DFT results

compound; symmetry; case; theory; frequency of the lowest Γ-point optical mode (negative values denote imaginary frequencies) [cm⁻¹]
MnCu14Al; P4/mmm; -; GGA-PBEsol; 106.9
C7H12Cl6N6O6; C2, no. 5; under an applied pressure of 3 GPa; rVV10; 55.15